DFT results

CrB-type nickel monoboride, -3% axial strain in the [010] direction by HISS -> DOS within ~0.2 eV of E<sub>F</sub> 0.171 states/eV per atom, average v<sub>F</sub> 7.173 10⁵ m/s, E(ε) − E(0) 9.383 meV per atom, σ<sub>uniaxial</sub> (tensile > 0) -13.03 GPa